DFT results

HgCdTe₂ in R3m, N interstitial
functional: r²SCAN+rVV10
binding energy of one added N atom: -3.56 eV
volume that one added N atom takes up: 16.6 Å³
change of the cell's net moment with one N atom added: 1.07 μB

Mg₂Cd₃In₆ in P1̄, N interstitial
functional: r²SCAN
binding energy of one added N atom: 0.13 eV
volume that one added N atom takes up: 5.9 Å³
change of the cell's net moment with one N atom added: 0.00 μB